First-principles data

Compound & Case & Method & Remark & Adsorption energy (negative if bound) [eV] \\
\hline
octafluorocyclobutane adsorbed on amorphous SiO2 with 4.1 OH per nm² & molecular adsorption, coverage 0.69 nm⁻² & HSE06-D3//r²SCAN+rVV10 & the same calculation in r2SCAN+rVV10 missed its lab check; one small patch, and a learned potential made the glass; the surface is metastable, as it has a lower form & -0.45 \\